First-principles data

crystal; symmetry; functional; remark; mean electron effective mass [m_e]
CdGa2Se2; R-3m; HSE06 hybrid DFT; -; 0.16
Rb2LaBiS4; P2/m; DFT-LDA; doubtful; 0.37
triclinic Ga2Sb2TeS3Se2; P1, no. 1; rev-vdW-DF2; doubtful; 0.33
cubic HgNa2Te; Fm-3m, no. 225; rMS-RPBEl; -; 0.23
In3Al4SbAs6; Cm; N12; -; 0.06
monoclinic Sc4GeO8; C2/m, no. 12; r2SCAN+rVV10; doubtful; 0.93
BeCuAgGeS4; I-4; r2SCAN+SOC; doubtful; 0.25
monoclinic Se2PtS6; C2/m, no. 12; rVV10; -; 0.32
tetragonal GaAgMg2S4; I-42m, no. 121; HLE16; -; 0.38
monoclinic Zn3PI3; Pm, no. 6; GLLB-SC; -; 0.19
trigonal CdTlSbCl6; P312, no. 149; MGGAC; -; 1.24
monoclinic RbGeH2; C2, no. 5; DFT-LDA; -; 0.38
monoclinic Sb3GaSe3STe2; Cm, no. 8; r2SCAN+D3(BJ); -; 0.38
monoclinic NbBiCa2O6; C2/m, no. 12; r2SCAN meta-GGA; -; 0.50
monoclinic Cu4Ca2Te3Se; Cm, no. 8; PBEsol+D3(BJ); -; 0.13
orthorhombic AlInPSb; P2221, no. 17; DFT (PBEsol); doubtful: the gap is so narrow that the bands may be inverted; 0.07
tetragonal InCuBe2S4; I-42m, no. 121; r2SCAN+D4; -; 0.30
TiGe2O6; P-31m; WC; -; 1.14
rhombohedral FeBiB2O6; R-3, no. 148; HISS; not the ground state; 1.99
hexagonal Ga2CuAuO4; P-6m2, no. 187; DFT (PBEsol); doubtful: the gap is so narrow that the bands may be inverted; 0.43
tetragonal SnAl2ZnN4; I-4, no. 82; r2SCAN meta-GGA; -; 0.23
trigonal Cs6OS2; P-3m1, no. 164; r2SCAN+D4; -; 0.46
trigonal RhKO2; P-3m1, no. 164; DFT (PBEsol); -; 1.03
orthorhombic BaCsBr3; Pnma, no. 62; r2SCAN+rVV10+SOC; -; 0.57